[LDA (VWN)] 3C-carborundum, +1% strain applied along the [110] axis: electron band mass = 0.30 m_0; vs experimental value: unstrained SiC (3C, F-43m): electron mass = 0.32 m_e (conductivity)
[optB86b-vdW] ordered Sn0.25Ge0.75Te0.25Se0.75 [Pm], ε_biax = +2.4% in the (001) plane: electron band mass = 0.27 m_0
[PBEsol] BaBeTe2 [P3m1]: electron band mass = 0.20 m_0
[PBE+D3(BJ)] SbAsF6 [Pm], sheared by +3.6% between the [100] and [010] axes: electron band mass = 1.60 m_0